{"compound": "H/Si(001)-(2×1)", "system": "band of the bend of SnH bonded to three Si (2 modes per cell) at the reacting site before the step H* + H* → H2(g) (at neighbouring atoms of two dimers in one row (Si-H and Sn-H)), 2.4 nm² cell", "method": "r2SCAN+rVV10", "remark": "not checked against measurements", "IR intensity per cell with the field normal to the surface [km/mol]": 0.6}
{"compound": "α-cristobalite SiO₂(101) slab bearing 4.9 single silanols (≡Si-OH) per square nanometer of surface", "system": "band of the O-H stretch of hydrogen-bonded OH bonded to Si (one mode per cell) at the reacting site before the step Zr-O-H* + Hf(NMe2)4 → Zr-O-Hf(NMe2)3* + HNMe2 (earlier: ZrCl4 binds at O-H and loses Cl as HCl, then H2O replaces the grafted group's Cl with OH, releasing HCl (three times)), 1.6 nm² cell", "method": "PBEsol", "remark": "not checked against measurements", "IR intensity per cell with the field normal to the surface [km/mol]": 290}